{"formula": "orthorhombic Tl2O5C", "sg": "Cmcm", "case": "(001) facet", "xc": "r2SCAN+rVV10", "surface energy [J/m²]": 0.9}
{"formula": "tetragonal Cs3BN2", "sg": "I4/mmm", "case": "(101) facet", "xc": "r2SCAN+rVV10", "remark": "may be polar", "surface energy [J/m²]": 0.3}
{"formula": "hcp Os", "case": "(0001) facet", "xc": "DFT-PBE", "surface energy [J/m²]": 3.0}
{"formula": "monoclinic Hf3K2Se6", "sg": "C2/m", "case": "(001) facet, alternate slab termination", "xc": "DFT-PBE", "surface energy [J/m²]": 0.4}